Simulation summary

| compound | case | method | remark | Sr 3d core-level shift relative to the perfect crystal [eV] | initial-state Sr 3d binding-energy shift with respect to the pristine crystal [eV] | screening contribution to the Sr 3d binding-energy shift with respect to the pristine crystal [eV] |
|---|---|---|---|---|---|---|
| tetragonal STO | titanium vacancy, charge -4, atom: Sr with 12 O at 2.57 to 2.98 Å, 3.2 Å from the defect | r2SCAN ΔSCF | such values missed their lab check, which had only other elements | 0.06 | 0.07 | -0.01 |